Ti4Hg3SrO12 in R-3, #148 was studied in r2SCAN with the gap of HSE06, with independent particles, where its k (film, λ = 532 nm) equals 0.00 and its film refractive index at 532 nm equals 2.57.
Within r2SCAN with the gap of HSE06, with independent particles, rutile TiO2 in P42/mnm is found to have a k (film, λ = 532 nm) of 0.00 and a film refractive index at 532 nm of 2.58.
Al4Si4C7 in P-3m1 was studied in r2SCAN with the gap of HSE06, with independent particles, where its k (film, λ = 532 nm) equals 0.00 and its film refractive index at 532 nm equals 2.70.